PBEsol run on polar orthorhombic (Pca21) ZrO2 with Al on 6.25% of the cation sites and Ta on 6.25% of the cation sites, lattice-matched to the polar phase's (001) plane under +2% biaxial strain, own minimum-energy orientation, cation disorder from a single Zr28Al2Ta2O64 SQS (remark: not checked against measurements) finished: energy relative to the monoclinic film = 65.7 meV per formula unit
r2SCAN+rVV10 run on glassy LaAlO3, reaction Al-O + CH3OH → Al-OCH3 + H-O of one molecule with one Al-O bond, attack on Al in one AlO4 unit, breaking a representative 1.81 Å bond to O with 2 Al and 2 La neighbors at 94°, 97° and 158° to that bond (remark: a learned potential made the glass; other bonds change too; the attacked bond doesn't fully break) finished: zero-point correction to the reaction energy (from the free gas and the empty glass) = 0.13 eV
r2SCAN on HSE06 geometries run on MgO, Tc replacing Mg (TcMg), charge +1, spin 1, about D4h symmetry, nucleus: Mg with 6 O at 2.07 to 2.14 Å, 3.02 Å from the atom with the most spin, mean of 8 alike (remark: the isotropic part lacks core polarization) finished: isotropic ²⁵Mg hyperfine coupling a = -0.62 MHz, axial ²⁵Mg hyperfine coupling b (A∥ = a + 2b) = -0.15 MHz
harmonic transition-state theory on optB88-vdW//rev-vdW-DF2 run on RhH(CO)4* → Rh(CO)4* + H* on Rh(111) already carrying 6.0 × 10¹⁴ CO/cm², lateral cell area: 1.01 nm² (remark: the same calculation in rev-vdW-DF2 missed its lab check on clean surfaces' barriers; a ligand is bound by another atom than usual; the layer rearranges into a higher form than its reference, and a lower one may exist) finished: log10 of the backward rate constant in s⁻¹ (300 °C, per site at unit coverages) = 4.3
HSE06 on r2SCAN geometries run on one excess Fe atom in organosilicate low-k dielectric (SiCOH) with 1/4 of bridges as CH2, defect charge 0, ensemble average over cells (remark: not checked against measurements; the glass is a bond-switching model; charge or spin leaves the guest in some cells; an electronic state is unsure; a lower path may be missing) finished: barrier to migrate 10 Å from its lowest site = 2.44 eV
PBEsol + harmonic transition-state theory on rescaled r2SCAN geometries and vibrations run on NbAl3 (space group I4/mmm), He hopping between interstitial positions, fastest in-plane direction within (001), 1 bar He, dilute limit, no compound formation (remark: not checked against measurements; one hop wasn't confirmed by a DFT saddle, so a barrier may be higher) finished: log10 of the permeability in atoms/(m s) (100 °C) = -44.9, log10 of the permeability in atoms/(m s) (400 °C) = -17.5, log10 of the permeability in atoms/(m s) (800 °C) = -4.8
transition-state theory on RPBE with r2SCAN+rVV10's prefactor run on isolated Zr adatom at the A step of stepped Al(111) (square microfacet) (remark: the same calculation in r2SCAN+rVV10 missed its lab check on barriers; the adatom is metastable, as it's lower once it enters or rearranges the surface; only a scale, as the barrier is under 3 kT) finished: rate per path of hopping on the terrace (100 °C) = 1.2e+11 s⁻¹, rate per path of hopping on the terrace (250 °C) = 2.7e+11 s⁻¹, rate per path of hopping on the terrace (400 °C) = 4.2e+11 s⁻¹
HSE06-D3(BJ)//r2SCAN+rVV10 run on Cl-covered Ge(110), reaction PH3(g) + Cl* → PH2* + HCl(g) (exchange with a surface group; the two bonds swap partners) at a surface Ge atom, 1.36 nm² cell (remark: not checked against measurements; includes the strain of a crowded layer) finished: adsorption energy before reaction (negative if bound) = -0.18 eV, reaction energy (from the separated reactants to the separated products) = 0.01 eV, reaction energy (from the separated reactants to the adsorbed products, before desorption) = -0.20 eV, desorption energy of the gaseous product = 0.22 eV
r2SCAN ΔSCF on r2SCAN+rVV10 geometries run on TaN(100) (cubic, clean, distorted), C atom (bonded to 3 H and Pt, and to Ta of the surface) of intact adsorbed Pt(MeCp)Me3, coverage 0.65 × 10¹⁴ cm⁻² (remark: not checked against measurements; the thin slab distorts; the surface is metastable, as it has a lower form; partly dissociated, with a bond stretched by over 18%; the slab is probably too thin, so it may be 0.4 eV off) finished: core-level C 1s binding-energy shift (relative to C bonded to 3 H and Pt in gaseous Pt(MeCp)Me3, after adding the adsorbate-free surface's work function) = -1.94 eV, initial-state part of the C 1s shift (relative to C bonded to 3 H and Pt in gaseous Pt(MeCp)Me3, after adding the adsorbate-free surface's work function) = 0.05 eV, final-state (screening) part of the C 1s shift (relative to C bonded to 3 H and Pt in gaseous Pt(MeCp)Me3, after adding the adsorbate-free surface's work function) = -1.99 eV
r2SCAN on r2SCAN+rVV10 geometries run on a free-standing (001) film of 6 cation layers cut from antipolar orthorhombic (Pbca) Hf0.5Zr0.5O2, indexed on a 10.0 × 5.2 × 5.1 Å cell, Hf and Zr in alternate planes, bare, doped with 1 Ti for Hf per 53 Å² cell, dopants in the middle layers (remark: not checked against measurements) finished: solution energy (taking up rutile TiO2 and giving off monoclinic HfO2) = 0.475 eV per Ti, magnitude of the change on doping in the vacuum-level step = 0.01 eV
HSE06 ΔSCF on r2SCAN geometries run on m-ZrO2, Si–Ga complex (SiZr–GaZr), charge -1, atom: Si with 4 O at 1.65 to 1.68 Å, part of the defect (remark: such values missed their lab check; the frozen core may make Si's shifts 10 to 20% too large) finished: core-level Si 2p binding-energy shift (relative to Si on Zr's site at charge 0) = -0.61 eV
r2SCAN+rVV10 run on OH-covered monoclinic HfO2(-111) (2.3 terminal OH nm⁻², 2.3 bridging OH nm⁻²), gain peak (mostly the O-H stretch of hydrogen-bonded OH bonded to two Hf; the lower in wavenumber of 2 such) in the infrared difference spectrum (after less before, reacting groups only, field normal to the surface, 20 cm-1 line width) of the step O-H* + O-Hf(OH)3* → (O)2Hf(OH)2* + H2O (earlier: HfCl4 binds at O-H and loses Cl as HCl, then H2O replaces the grafted group's Cl with OH, releasing HCl (three times)), A_cell = 1.3 nm² (remark: not checked against measurements; the product may have lower forms) finished: infrared intensity gained (per cell, as that of one line of the same height) = 28 km/mol
r2SCAN run on ZnO, Si–N complex (SiZn–NO), charge +1, Cs symmetry, local vibrational mode: the highest of 10, shared by the defect's N and Si finished: share of the mode's kinetic energy (on the defect's N) = 0.68, share of the mode's kinetic energy (on the defect's Si) = 0.31, angle of the motion from the c axis (for the defect's N) = 71 degrees
r2SCAN+rVV10 run on Ta(NtBu)(NEt2)3 adsorbed on bare TiN(111), ending in Ti, coverage 0.68 per nm², intact (remark: the slab's magnetism is unchecked; the slab's magnetism is probably much exaggerated; at best metastable, as a reacted form is lower in r2SCAN+rVV10) finished: net Bader charge on the adsorbate = -2.37 e, work function change on adsorption = -1.88 eV, magnitude of the adsorbate's Hirshfeld spin moment = 0.98 μB
PBE0-D3(BJ)/SMD//B3LYP-D4 run on aqueous oxidation of the Ge-Ge bond of Ge(OGeH3)3-GeH3 (a cluster model of germanium under its native oxide) by HO2⁻, 3 additional explicit water molecules, 1 M etchant, stepwise oxidation (remark: this method missed its lab check; the change with temperature is unreliable; ωB97M-V's barriers for Ge and SiGe are far above those from measured etch rates) finished: log10 of the Eyring rate per bond in s⁻¹ (80 °C, 1 mol/L of etchant) = 1.8
BEEF-vdW on rev-vdW-DF2 geometries run on bare Ir(111) surface, ordered monolayer of the alcohol C4H10O (R-OH → RO* + ½ H2, R = butyl), molecular coverage 3.93 nm⁻², 1 per periodic cell (remark: this kind of calculation missed its lab check; such changes were mostly too negative) finished: change in work function on coating = -0.92 eV
HSE06 ΔSCF run on HfO2/SiO2 on Si0.75Ge0.25(001) strained to Si, O atom (bonded to 1 Si at 1.63 Å and 1 Hf at 1.96 Å with an angle of 128°; 4.2 Å from the defect's centre; 2.0 Å into the amorphous SiO2 from the SiO2/HfO2 interface nearest the channel's upper face) at a Si dangling bond (backed by two Si and one Ge) with added Cl (charge 0; 0.5 Å into the amorphous SiO2 from the Si0.75Ge0.25/SiO2 interface at the channel's upper face) in a stack (remark: atoms' shifts narrowly missed their lab check; one small model of the interface; the alloy is an ordered stand-in) finished: core-level O 1s binding-energy shift (relative to the same atom without the defect) = -0.11 eV
rev-vdW-DF2 run on CH3CH2CCH(ads) → CH3CH2CC(ads) + H(ads) on CoSi2(110) with mixed Co/Si termination (remark: this method missed its lab check) finished: activation barrier from the adsorbed reactant = 1.75 eV, energy of the transition state relative to the gas-phase reactant = -0.88 eV
PBEsol on rescaled r2SCAN geometries run on Ag (space group Fm-3m), C trapped at a vacancy, vacancies in equilibrium, under 1 bar each of CH4 and H2, if no compound forms (remark: not checked against measurements; a site further from the vacancy may bind it more) finished: log10 of the solubility in C atoms per host atom (100 °C) = -69.5, log10 of the solubility in C atoms per host atom (400 °C) = -35.7, log10 of the solubility in C atoms per host atom (800 °C) = -19.7
r2SCAN run on GaN, Si–Mn complex (SiGa–MnGa), charge state 0, Cs symmetry finished: mean distance from Si to 4 N neighbours (for the defect's Si) = 1.776 Å, net spin moment = 5 μB
PBEsol ΔSCF on r2SCAN+rVV10 geometries run on F/AlN(0001) at θ = 0.75 F per surface Al, surface Al atom (bonded to F and 3 N; 1.7 Å below the adsorbate-free surface's top heavy atom; one of 3 alike) beside intact adsorbed SiMe3(NMe2), coverage 1.00 × 10¹⁴ cm⁻² (remark: its lab check passed, but had no case like this; the slab has an unscreened polarization field; the slab's own field lowers the top's lines by roughly 0.55 eV against the substrate's; its calibration, in a metal, may not carry over; a bond of the surface opens) finished: core-level Al 2p3/2 binding energy (from the vacuum level of the adsorbate-free surface, calibrated to one measured line) = 79.43 eV
LAK on r2SCAN geometries run on amorphous In-Ga-Zn-O (In:Ga:Zn = 2:1:2), O atom (bonded to 2 In and 2 Zn; 2.36 Å from the defect) at an O vacancy (charge +2; the missing O was bonded to 2 In, 1 Ga and 1 Zn; nearest metals Ga at 1.6 Å, Zn at 1.9 Å, In at 2.5 Å, In at 2.7 Å and In at 3.3 Å) (remark: such values missed their lab check; a learned potential made the glass; includes a lasting rearrangement of the glass) finished: quadrupole coupling C_Q of ¹⁷O = -2.85 MHz
PBEsol run on Q³ α-cristobalite SiO2(101) surface (4.9 SiOH nm⁻²), band of the O-H stretch of OH bonded to Hf and Si (one mode per cell) at the reacting site after the step O-H* + HfCp(NMe2)3 → O-Hf(NMe2)3* + CpH, A_cell = 1.6 nm² (remark: the product may have lower forms) finished: mean length of the stretching bonds = 0.978 Å
LAK on r2SCAN geometries run on indium zinc oxide (amorphous, 2 In per 1 Zn), In atom (bonded to 5 O; 2.57 Å from the defect) at interstitial H (charge +1; as a hydroxyl; nearest metals Zn at 2.4 Å, In at 2.6 Å, In at 2.8 Å, In at 2.9 Å and In at 3.0 Å) (remark: such values missed their lab check, which had only other elements; a learned potential made the glass; the structure isn't a minimum in HSE06) finished: quadrupole coupling C_Q of ¹¹⁵In = -47 MHz
HSE06 ΔSCF on r2SCAN geometries run on amorphous In-Ga-Zn-O (In:Ga:Zn = 2:1:1), In atom (neighbours O at 2.12, 2.18, 2.21 and 2.31 Å; H at 1.74 Å; nearest metal Ga at 3.02 Å; 1.74 Å from the defect) at an O vacancy with one H 2.1 Å away (charge -1; as H on metal; the missing O was bonded to 2 In and 1 Ga; the metals nearest to the vacant site are Ga at 1.5 Å, In at 1.7 Å, In at 2.3 Å, Ga at 3.8 Å and In at 3.9 Å) (remark: not checked against measurements; a learned potential made the glass; metals trap two of the electrons, and in HSE06 such forms are almost never as stable as charge +1; without the cell's charged background, about 0.2 eV higher per unit of positive charge) finished: core-level In 3d binding-energy shift (relative to its element's mean in the defect-free film) = 0.02 eV
DD-r2SCAN run on anatase (TiO2), N replacing O (NO), spin magnetic moments of 0 and 1 μB in charge states +1 and 0, respectively, metastable in charge state +1 (remark: one charge is never the lowest (negative U); a lower electronic state was found) finished: mass-weighted displacement ΔQ between the charge states (+1/0) = 1.73 amu^½ Å, largest displacement of an atom between the charge states (+1/0) = 0.17 Å
rev-vdW-DF2 run on an adlayer of MeCp on Si-terminated HfSi(210) (axes b < c < a), 2.14 nm² cell (remark: not checked against measurements; a forced packing, past saturation) finished: mean formation energy per adsorbate (4.2 per nm², against CH4(g) and H2(g)) = 5.95 eV
HISS run on 4H-SiC, C–P complex (C_i–P_C), hexagonal C site, spin moment 0 μB in charge state +3 and 1 μB in charge state +2, metastable in charge state +2 (remark: it has rearranged away from the named sites; the pair isn't bound at some charges; such barriers missed their lab check, and real ones can be far lower) finished: Marcus capture barrier (electron capture at charge +3) = 0.23 eV, classical capture barrier from the configuration-coordinate curves (hole capture at charge +2) = 0.45 eV, Marcus capture barrier (hole capture at charge +2) = 0.50 eV
binary-encounter-Bethe (BEB) theory on G0W0 levels//ωB97X-D3(BJ) run on gaseous In(CH2SiMe3)Cl2, name: dichloro(trimethylsilylmethyl)indium (remark: this method missed its lab check) finished: peak total electron-impact ionization cross section = 26.5 Å²
HSE06 on r2SCAN+rVV10 geometries run on polar orthorhombic (Pca21) ZrO2 with Zn on 3.12% of the cation sites and compensating vacancies on 1.56% of the O sites, (001) film at 0% biaxial strain, one quasi-random Zr31ZnO63 cell, uniform polarization reversal with oxygen crossing the cation planes, through Pbcm finished: computed band gap (at the transition state) = 4.80 eV
PW6B95-D3(BJ)//ωB97X-D3(BJ) run on TiH3Cl + AlH3 → TiH4 + AlH2Cl (gas-phase ligand exchange) (remark: not checked against measurements) finished: reaction enthalpy at 298 K = 52.8 kJ/mol
optB88-vdW//rev-vdW-DF2 run on CH3CNCH3* → CH3CNCH2* + H* on Al/Cu-terminated θ-CuAl2(101) (remark: the same calculation in rev-vdW-DF2 missed its lab check) finished: activation barrier from the adsorbed reactant = 1.06 eV